Crystal; Space group; Functional; Result
monoclinic KAsS2; Cc; r2SCAN+rVV10; net magnetization 0.00 μB/atom
La3Al; Pm-3m; r2SCAN+rVV10; V/N 30.4 A^3/atom